Calculated properties

1. delafossite AuAlO<sub>2</sub> (space group R-3m): r²SCAN bulk modulus B<sub>0</sub> 195 GPa
2. Fe5Ir4 (space group I4/mmm): r²SCAN modulus of elasticity in shear 89 GPa, Young's modulus of elasticity 238 GPa
3. Fe2Mo3O12 (space group Pbcn): r²SCAN+U+rVV10 maximum local magnetic moment 4.02 μ_B, spontaneous magnetization 0.00 T, energy of the lowest non-ferromagnetic order relative to the ferromagnetic state -8 meV per magnetic atom [observed: Fe2Mo3O12 (P21/c): ordered moment = 4.34 μB (for Fe, neutron diffraction)]
4. In<sub>4</sub>GeSe<sub>4</sub> (space group Pa-3): r²SCAN+rVV10 enthalpy of formation -0.6 eV/atom